We ran r2SCAN meta-GGA on the (041) facet of B4 Ni1 Sm1 in No. 55 (no spin) and found that its surface energy γ is 1.8 J/m^2.